Computed values

Q: What does r2SCAN give for ZrTi4Zn (P4/mmm)?
A: The nearest neighbours (Ti–Zn) is 2.75 Å, the nearest neighbours (Ti–Ti) is 2.83 Å and the nearest neighbours (Zr–Zr) is 2.99 Å.

Task: estimate the r2SCAN result for ordered Ti2Ga0.5Al2.5 (P4/m).
Answer: nearest neighbours (Ti–Al) 2.69 Å, nearest neighbours (Al–Al) 2.71 Å and nearest neighbours (Ga–Al) 2.78 Å